DFT results

At the PBEsol on HSE06 geometries level, carbon on the silicon site paired with a nitrogen-for-carbon substitution in 3C-silicon carbide (space group F-43m) (3C polytype, charge 0, spin 1/2, about C3v symmetry, nucleus: C with 4 Si at 1.88 to 1.89 Å, 4.39 Å from the atom with the most spin, mean of 3 alike) shows an isotropic ¹³C hyperfine coupling constant of 27.6 MHz, a b(¹³C) (where A∥ = a + 2b) of 0.58 MHz and an atomic spin population (Voronoi partitioning) of 0.010 electrons.
At the PBEsol on HSE06 geometries level, oxygen at a substitutional site paired with oxygen at a substitutional site in cubic diamond (carbon) (charge +1, spin 1/2, about Cs symmetry, nucleus: C with 4 C at 1.49 to 1.55 Å, 1.49 Å from the atom with the most spin) shows an isotropic ¹³C hyperfine coupling constant of -15.6 MHz, a b(¹³C) (where A∥ = a + 2b) of 1.02 MHz and an atomic spin population (Voronoi partitioning) of 0.001 electrons.